Relaxed structures from a DFT study of Mg on Si's site at the C core of the 30° Shockley partial in SiC (F-43m)

They can include metastable forms and reference structures, such as a clean host or a free molecule. Learned potentials proposed many of the starting structures, and made any amorphous part.

The defect in the dipole's cell (C288MgSi287, charge -2), relaxed in r2SCAN:
576
Lattice="16.4965 -15.1155 0.7512 15.6266 15.1155 -0.6638 0 0 12.3218" pbc="T T T"
C 9.608 7.231 -0.271
Si 20.341 5.347 -0.168
C 20.322 7.22 -0.174
Si 11.403 7.853 -0.187
Si 22.092 7.859 -0.23
C 11.422 9.749 -0.167
C 16.855 2.198 -0.055
Si 13.273 2.828 -0.092
Si 18.617 2.831 -0.08
C 13.227 4.714 -0.142
C 18.573 4.712 -0.124
Si 15.004 5.339 -0.121
C 14.987 7.223 -0.132
Si 16.767 7.85 -0.128
C 16.768 9.729 -0.103
Si 13.22 10.371 -0.106
Si 18.547 10.36 -0.123
C 18.558 12.224 -0.072
Si 11.684 0.308 0.024
C 13.265 12.261 -0.035
Si 15.069 12.898 -0.015
C 10.014 -0.348 0.078
Si 9.973 -2.241 0.21
Si 20.631 -2.187 0.18
C 22.518 -5.33 0.319
Si 8.254 -4.835 0.345
C 8.28 -3.038 0.316
C 24.319 -2.758 0.334
C 6.462 -5.403 0.448
Si 24.313 -4.681 0.389
Si 4.701 -2.235 0.524
C 4.684 -0.429 0.525
Si 26.148 -2.174 0.654
Si 3.084 0.287 0.743
C 31.674 -0.322 0.85
Si 29.929 0.316 0.901
C 3.253 2.197 0.932
C 26.3 -0.286 0.956
Si 5.095 2.805 1.036
C 7.494 -0.585 1.097
Si 26.524 2.893 1.137
C 5.096 4.728 1.062
C 26.546 4.764 1.168
Si 6.906 5.318 1.201
Si 8.709 7.875 1.244
C 8.79 2.157 1.323
C 24.751 2.346 1.257
C 10.532 4.71 1.331
Si 22.996 5.388 1.285
C 22.985 7.25 1.292
Si 10.559 2.812 1.385
Si 21.272 2.846 1.401
C 15.905 4.711 1.427
C 21.237 4.726 1.364
Si 12.313 5.336 1.382
Si 17.678 5.341 1.416
C 12.307 7.229 1.366
C 17.659 7.222 1.407
Si 14.093 7.853 1.406
Si 19.435 7.854 1.378
C 14.105 9.742 1.434
C 19.431 9.727 1.399
Si 15.894 10.371 1.449
C 23.086 -0.309 1.491
Si 8.998 0.261 1.531
C 14.183 2.197 1.473
C 19.516 2.205 1.465
Si 15.951 2.827 1.474
C 15.93 12.258 1.512
Si 17.729 12.894 1.499
C 12.53 -0.321 1.613
C 17.845 -0.317 1.583
Si 14.278 0.311 1.58
Si 19.599 0.321 1.551
Si 24.727 0.528 1.593
C 14.4 -12.902 1.696
Si 16.191 -12.276 1.679
C 16.232 -10.382 1.736
C 14.446 -5.347 1.749
Si 16.219 -4.719 1.737
C 16.173 -2.833 1.685
Si 12.601 -2.205 1.697
Si 17.94 -2.202 1.683
Si 18.025 -9.761 1.751
Si 12.692 -9.737 1.779
C 12.691 -7.856 1.794
C 18.033 -7.864 1.769
Si 14.466 -7.231 1.765
Si 19.822 -7.239 1.805
C 19.81 -5.343 1.783
Si 10.882 -4.728 1.805
Si 21.597 -4.711 1.831
C 10.849 -2.847 1.766
C 21.555 -2.82 1.764
Si 7.365 -2.288 1.784
Si 23.333 -2.158 1.786
C 23.417 -7.877 1.922
Si 9.137 -7.248 1.891
C 9.126 -5.386 1.898
C 25.22 -5.325 1.965
Si 5.577 -4.743 2.006
C 5.586 -2.882 2.034
Si 27.026 -4.725 2.113
C 27.064 -2.832 2.189
Mg 5.847 0.254 2.182
Si 28.884 -2.215 2.265
C 2.189 -0.332 2.286
Si 0.453 0.31 2.33
C 29.025 -0.322 2.419
Si 27.297 0.324 2.506
C 27.377 2.224 2.646
C 6.021 2.337 2.575
Si 25.663 5.385 2.73
Si 7.798 2.775 2.786
Si 23.891 2.948 2.825
C 7.841 4.705 2.777
C 23.878 4.798 2.814
Si 9.613 5.337 2.844
C 9.618 7.246 2.81
Si 22.096 7.872 2.847
C 22.164 2.224 2.941
C 13.222 4.709 2.94
Si 20.344 5.351 2.912
C 14.988 7.223 2.949
C 20.325 7.228 2.907
Si 11.407 7.862 2.893
C 11.423 9.758 2.915
Si 22.223 0.333 3.041
C 11.483 2.189 2.967
C 16.858 2.198 3.025
Si 13.261 2.82 2.991
Si 18.619 2.833 3
C 18.576 4.715 2.956
Si 15.002 5.337 2.96
Si 16.769 7.853 2.952
C 16.775 9.736 2.978
Si 13.219 10.375 2.976
Si 18.559 10.371 2.956
C 18.59 12.247 3.012
C 13.258 12.266 3.049
C 15.193 -0.32 3.125
C 20.486 -0.309 3.119
Si 11.57 0.306 3.122
Si 16.944 0.313 3.109
Si 15.06 12.9 3.067
C 17.06 -12.905 3.208
Si 18.872 -12.289 3.226
C 13.51 -2.839 3.237
C 18.853 -2.83 3.249
Si 15.268 -2.205 3.212
C 9.784 -0.335 3.202
Si 13.531 -12.266 3.254
C 13.568 -10.376 3.304
C 18.909 -10.385 3.291
Si 15.351 -9.751 3.283
C 15.356 -7.861 3.302
Si 11.802 -7.233 3.345
Si 17.138 -7.236 3.304
C 11.785 -5.356 3.331
C 17.121 -5.346 3.287
Si 13.55 -4.721 3.288
Si 18.901 -4.719 3.305
Si 9.93 -2.209 3.296
Si 20.628 -2.193 3.265
Si 20.71 -9.764 3.35
C 10.034 -7.869 3.404
C 20.721 -7.857 3.361
Si 22.517 -7.237 3.435
C 22.521 -5.324 3.4
Si 8.213 -4.724 3.436
C 8.174 -2.813 3.427
C 24.33 -2.747 3.411
C 6.457 -5.377 3.527
Si 24.318 -4.676 3.468
Si 4.755 -2.207 3.645
Si 26.179 -2.185 3.732
Si 3.141 0.294 3.846
C 4.815 -0.394 3.904
C 31.65 -0.321 3.936
C 26.417 -0.317 4.048
Si 29.908 0.317 3.99
Si 24.773 0.527 3.957
C 3.259 2.208 4.008
Si 5.091 2.838 4.064
Si 26.539 2.901 4.221
C 5.097 4.746 4.165
C 26.552 4.768 4.248
C 24.781 2.341 4.342
Si 6.907 5.327 4.271
Si 8.709 7.878 4.322
C 8.753 2.14 4.423
C 10.522 4.699 4.414
C 21.235 4.728 4.444
Si 22.994 5.392 4.371
C 12.304 7.225 4.446
C 22.984 7.254 4.371
C 14.184 2.196 4.55
C 19.513 2.206 4.545
Si 10.543 2.797 4.472
Si 21.268 2.848 4.484
C 15.905 4.71 4.507
Si 12.309 5.33 4.463
Si 17.678 5.341 4.496
C 17.658 7.221 4.488
Si 14.092 7.852 4.486
Si 19.434 7.852 4.459
C 14.106 9.741 4.513
C 19.429 9.725 4.483
Si 15.895 10.372 4.527
C 23.196 -0.272 4.597
Si 14.279 0.309 4.639
Si 19.588 0.321 4.64
Si 15.951 2.826 4.552
C 15.93 12.259 4.589
Si 17.721 12.906 4.571
C 12.53 -0.327 4.657
C 17.838 -0.317 4.667
C 14.392 -12.901 4.777
Si 16.185 -12.273 4.758
C 16.23 -10.379 4.815
Si 18.023 -9.756 4.829
C 18.033 -7.86 4.849
Si 14.467 -7.231 4.846
C 14.447 -5.347 4.831
Si 16.219 -4.72 4.819
C 10.854 -2.857 4.82
C 16.172 -2.834 4.767
C 21.572 -2.806 4.845
Si 12.603 -2.211 4.763
Si 17.938 -2.202 4.765
Si 8.909 0.269 4.807
Si 12.696 -9.735 4.86
C 12.694 -7.855 4.875
Si 9.136 -7.247 4.95
Si 19.823 -7.234 4.887
C 9.126 -5.384 4.94
C 19.814 -5.337 4.864
Si 10.885 -4.734 4.872
Si 21.604 -4.703 4.912
Si 23.362 -2.139 4.874
C 23.418 -7.872 5.004
C 25.219 -5.323 5.047
Si 5.577 -4.767 5.096
Si 7.327 -2.291 5.083
Si 27.024 -4.724 5.199
C 5.58 -2.916 5.152
C 27.059 -2.831 5.284
Si 28.878 -2.208 5.354
C 2.158 -0.317 5.355
Si 0.434 0.317 5.402
Si 5.673 0.275 5.389
C 29.001 -0.314 5.522
Si 27.249 0.336 5.605
C 5.948 2.179 5.632
C 7.323 -0.485 5.681
C 27.376 2.229 5.732
Si 25.658 5.386 5.807
Si 7.786 2.753 5.876
Si 23.896 2.906 5.893
C 7.807 4.676 5.856
C 23.882 4.775 5.887
Si 9.601 5.32 5.924
C 9.608 7.232 5.891
Si 22.095 7.858 5.93
C 11.501 2.187 6.045
C 22.161 2.225 6.016
C 13.225 4.712 6.02
C 18.574 4.713 6.037
Si 15.004 5.338 6.04
Si 20.342 5.348 5.993
C 14.988 7.224 6.03
C 20.323 7.222 5.987
Si 11.403 7.853 5.973
Si 16.769 7.853 6.033
C 11.422 9.749 5.994
Si 18.553 10.368 6.037
Si 22.257 0.344 6.104
C 16.855 2.197 6.106
Si 13.27 2.825 6.069
Si 18.617 2.832 6.081
C 16.772 9.737 6.058
Si 13.219 10.372 6.055
C 18.568 12.249 6.091
C 13.264 12.262 6.127
Si 15.066 12.9 6.147
C 15.176 -0.319 6.205
C 20.503 -0.303 6.182
Si 11.66 0.3 6.191
Si 16.935 0.312 6.189
C 17.055 -12.9 6.286
Si 13.529 -12.267 6.339
Si 18.865 -12.277 6.296
C 13.502 -2.836 6.317
C 18.857 -2.828 6.327
Si 15.263 -2.204 6.292
Si 20.631 -2.187 6.34
C 9.969 -0.363 6.259
C 13.568 -10.377 6.385
C 18.905 -10.379 6.372
Si 15.35 -9.751 6.365
Si 20.703 -9.755 6.433
C 15.357 -7.861 6.382
C 20.718 -7.853 6.448
Si 11.799 -7.231 6.424
Si 17.139 -7.236 6.385
C 11.779 -5.353 6.411
C 17.122 -5.346 6.368
Si 13.546 -4.72 6.368
Si 18.903 -4.717 6.386
Si 9.983 -2.251 6.374
C 10.026 -7.858 6.481
Si 22.515 -7.238 6.516
C 22.519 -5.326 6.482
Si 8.253 -4.815 6.513
C 8.274 -2.996 6.501
C 24.319 -2.758 6.496
C 6.466 -5.401 6.609
Si 24.314 -4.68 6.55
Si 4.711 -2.227 6.708
Si 26.148 -2.173 6.815
C 4.73 -0.336 6.873
Si 3.042 0.314 6.923
C 31.664 -0.32 7.02
C 26.299 -0.285 7.116
Si 29.921 0.317 7.066
C 3.232 2.211 7.091
Si 5.06 2.816 7.154
C 5.096 4.718 7.236
Si 26.524 2.893 7.297
C 26.546 4.762 7.326
C 7.367 -0.506 7.421
C 24.751 2.346 7.417
Si 6.902 5.316 7.358
Si 22.997 5.385 7.445
Si 8.706 7.871 7.404
C 8.786 2.144 7.483
Si 10.562 2.806 7.546
C 10.525 4.702 7.492
C 21.237 4.726 7.524
Si 12.312 5.333 7.543
C 12.304 7.226 7.527
C 22.987 7.247 7.45
Si 19.435 7.852 7.539
C 14.183 2.196 7.633
C 19.516 2.205 7.626
Si 15.951 2.826 7.634
Si 21.272 2.846 7.561
C 15.905 4.711 7.588
Si 17.678 5.341 7.577
C 17.659 7.222 7.568
Si 14.092 7.852 7.567
C 14.105 9.742 7.594
C 19.432 9.728 7.559
Si 15.894 10.372 7.61
C 17.846 -0.317 7.742
C 23.085 -0.309 7.652
Si 8.999 0.264 7.72
Si 14.279 0.309 7.737
Si 19.6 0.321 7.711
C 15.931 12.26 7.673
Si 17.724 12.898 7.663
Si 16.186 -12.273 7.841
C 16.173 -2.834 7.845
Si 17.941 -2.202 7.843
C 12.529 -0.326 7.767
Si 24.725 0.528 7.753
C 14.397 -12.901 7.859
C 16.229 -10.38 7.899
Si 18.02 -9.757 7.914
Si 12.692 -9.738 7.939
C 18.031 -7.862 7.933
Si 14.466 -7.232 7.925
C 14.447 -5.348 7.909
C 19.809 -5.341 7.947
Si 16.219 -4.72 7.898
C 10.86 -2.857 7.923
C 21.555 -2.82 7.926
Si 12.608 -2.21 7.856
Si 23.332 -2.158 7.947
C 12.692 -7.858 7.953
Si 9.139 -7.252 8.047
Si 19.819 -7.235 7.971
Si 10.889 -4.737 7.965
Si 21.596 -4.711 7.993
Si 7.36 -2.31 7.986
C 23.414 -7.882 8.085
C 9.13 -5.39 8.052
C 25.218 -5.329 8.127
Si 5.581 -4.765 8.165
C 5.592 -2.901 8.193
Si 27.024 -4.727 8.274
Si 5.794 0.267 8.296
C 27.062 -2.833 8.351
Si 28.881 -2.216 8.426
C 2.18 -0.326 8.456
Si 0.439 0.313 8.5
C 29.017 -0.322 8.581
Si 27.291 0.324 8.667
C 5.991 2.153 8.687
C 27.375 2.224 8.808
C 7.814 4.664 8.934
Si 25.663 5.381 8.888
Si 7.817 2.737 8.951
Si 23.891 2.946 8.986
C 23.878 4.796 8.974
Si 9.604 5.317 9.006
C 9.607 7.229 8.971
Si 22.098 7.862 9.007
C 11.487 2.183 9.127
C 22.163 2.223 9.102
C 13.221 4.707 9.1
C 18.576 4.714 9.116
Si 15.002 5.336 9.121
Si 20.344 5.349 9.073
C 14.988 7.224 9.11
C 20.325 7.225 9.066
Si 11.402 7.853 9.054
Si 16.77 7.854 9.114
C 16.778 9.739 9.138
C 11.418 9.751 9.075
Si 13.215 10.372 9.137
Si 18.563 10.371 9.12
Si 22.222 0.332 9.202
C 16.859 2.198 9.185
Si 13.265 2.818 9.152
Si 18.619 2.832 9.16
C 13.255 12.263 9.209
C 18.601 12.256 9.171
Si 15.056 12.899 9.229
C 15.198 -0.32 9.282
C 20.485 -0.309 9.28
Si 11.589 0.299 9.283
Si 16.946 0.313 9.267
C 17.056 -12.904 9.372
Si 13.529 -12.265 9.417
Si 18.862 -12.283 9.391
Si 15.348 -9.75 9.446
C 17.119 -5.345 9.449
Si 13.552 -4.722 9.448
C 13.513 -2.841 9.397
C 18.852 -2.829 9.41
Si 15.271 -2.205 9.372
Si 20.627 -2.193 9.426
C 9.809 -0.35 9.351
C 13.566 -10.375 9.466
C 18.905 -10.386 9.456
Si 20.705 -9.771 9.516
C 15.354 -7.86 9.464
C 20.72 -7.865 9.525
Si 11.803 -7.236 9.505
Si 17.136 -7.236 9.467
C 11.788 -5.36 9.492
Si 18.9 -4.717 9.468
Si 9.946 -2.226 9.456
C 10.036 -7.875 9.561
Si 22.515 -7.242 9.598
C 22.52 -5.328 9.562
Si 8.224 -4.748 9.596
Si 24.316 -4.679 9.629
C 8.192 -2.846 9.58
C 24.328 -2.749 9.572
C 6.462 -5.39 9.685
Si 4.777 -2.242 9.786
Si 26.177 -2.186 9.893
C 4.96 -0.354 9.875
Si 3.157 0.289 9.991
C 31.637 -0.322 10.095
Si 24.771 0.527 10.118
C 26.414 -0.318 10.21
Si 29.899 0.317 10.151
C 3.265 2.191 10.165
Si 5.085 2.788 10.245
C 5.106 4.702 10.308
Si 26.537 2.901 10.384
C 26.551 4.768 10.41
Si 6.906 5.31 10.439
C 24.78 2.34 10.504
Si 22.994 5.389 10.533
C 22.984 7.25 10.532
Si 8.706 7.87 10.485
C 8.758 2.124 10.578
Si 10.55 2.792 10.634
Si 21.268 2.847 10.645
C 10.519 4.694 10.574
C 21.235 4.726 10.605
Si 12.309 5.328 10.624
C 12.302 7.223 10.607
C 17.658 7.219 10.648
Si 14.091 7.85 10.647
Si 19.433 7.849 10.619
C 19.429 9.72 10.642
C 14.188 2.197 10.71
C 19.512 2.205 10.707
Si 15.953 2.826 10.713
C 15.906 4.711 10.667
Si 17.678 5.34 10.657
C 14.104 9.739 10.673
Si 15.893 10.37 10.689
C 15.929 12.256 10.746
Si 17.723 12.899 10.736
C 12.55 -0.326 10.813
C 17.837 -0.316 10.828
C 23.194 -0.273 10.758
Si 14.29 0.31 10.798
Si 19.588 0.321 10.801
C 14.39 -12.901 10.939
Si 16.183 -12.272 10.923
C 16.171 -2.833 10.929
Si 12.608 -2.211 10.925
Si 17.937 -2.201 10.927
C 16.227 -10.379 10.978
Si 18.02 -9.758 10.995
Si 12.695 -9.734 11.022
C 12.692 -7.855 11.038
C 18.031 -7.861 11.011
Si 14.466 -7.23 11.008
Si 19.821 -7.235 11.048
C 14.446 -5.346 10.993
C 19.812 -5.338 11.024
Si 10.887 -4.738 11.033
Si 16.218 -4.719 10.981
C 10.86 -2.86 10.982
C 21.571 -2.807 11.005
Si 23.361 -2.141 11.035
Si 8.947 0.246 10.954
Si 9.14 -7.259 11.109
C 9.134 -5.404 11.096
Si 21.602 -4.704 11.073
C 23.415 -7.886 11.163
C 25.217 -5.329 11.207
Si 7.35 -2.327 11.224
Si 5.579 -4.777 11.253
C 5.588 -2.932 11.293
Si 27.022 -4.728 11.36
C 27.057 -2.834 11.444
Si 28.876 -2.21 11.515
C 2.166 -0.324 11.483
Si 0.441 0.314 11.547
Si 5.738 0.243 11.559
C 28.999 -0.316 11.684
C 7.393 -0.531 11.783
Si 27.248 0.336 11.768
C 5.97 2.156 11.797
C 27.376 2.229 11.894
Si 7.799 2.742 12.047
C 7.81 4.67 12.016
Si 25.658 5.386 11.971
Si 23.896 2.906 12.055
C 23.881 4.775 12.05
Si 9.602 5.319 12.088
C 11.509 2.194 12.206
C 22.16 2.225 12.177
C 20.502 -0.303 12.343
Si 22.256 0.344 12.265
C 17.061 -12.904 12.445
C 15.178 -0.318 12.369
Si 16.935 0.312 12.352
Si 13.529 -12.267 12.501
Si 18.876 -12.291 12.472
C 13.567 -10.376 12.547
C 18.909 -10.389 12.529
Si 15.349 -9.751 12.528
C 15.356 -7.861 12.544
Si 17.138 -7.236 12.547
C 17.122 -5.346 12.529
Si 13.544 -4.718 12.531
Si 18.902 -4.717 12.547
C 13.5 -2.834 12.481
C 18.856 -2.828 12.488
Si 15.262 -2.203 12.455
Si 20.708 -9.771 12.591
C 10.025 -7.859 12.646
C 20.72 -7.863 12.598
Si 11.797 -7.23 12.588
C 11.777 -5.351 12.576
Si 22.515 -7.243 12.676
